Computed values

r2SCAN gives rhombohedral Mg2Cd5S6Se (R3m) a hole effective mass m_h* harmonically averaged over directions of 0.526 m_0.